First-principles data

Compound	Case	Theory	Remark	Isotropic part of the ²⁹Si hyperfine tensor [MHz]	Axial component b of the ²⁹Si hyperfine tensor (A∥ = a + 2b) [MHz]
silicon-I	sodium at an interstitial site complexed with a substitutional gold impurity (Na_i–Au_Si), charge -1, spin 1/2, about C1 symmetry, nucleus: Si with 4 Si at 2.33 to 2.36 Å, 5.94 Å from the atom with the most spin	DD-PBE0 on HSE06 geometries	the isotropic part lacks core polarization	-20.3	-3.48
3C-silicon carbide	molybdenum atom occupying a silicon lattice site (Mo_Si), 3C polytype, charge 0, spin 1, about Td symmetry, nucleus: Si with 4 C at 1.88 to 1.89 Å, 6.17 Å from the atom with the most spin, mean of 12 alike	DD-PBE0 on HSE06 geometries	the isotropic part lacks core polarization	-1.02	-0.07